Calculated properties

According to Boltzmann equation in PBEsol, with Mg's mass set to 112.4, chalcopyrite magnesium silicon arsenide (space group I-42d) (temperature: 300, mass of: Mg, mass: 112.4) has a share of the lattice thermal conductivity that is tunnelling between modes at 300 K by the Boltzmann equation in PBEsol, with one element's mass changed of 1.52 %, a share of the heat-carrying phonons' scattering that is by four-phonon collisions at 300 K by the Boltzmann equation in PBEsol, with one element's mass changed of 11.7 %, a free path beyond which half of the heat is carried at 300 K by the Boltzmann equation in PBEsol, with one element's mass changed of 157.4 nm, a lattice thermal conductivity along a at 300 K by the Boltzmann equation in PBEsol, with one element's mass changed of 6.98 W/(m K), a lattice thermal conductivity along b at 300 K by the Boltzmann equation in PBEsol, with one element's mass changed of 6.98 W/(m K) and a lattice thermal conductivity along c at 300 K by the Boltzmann equation in PBEsol, with one element's mass changed of 6.04 W/(m K).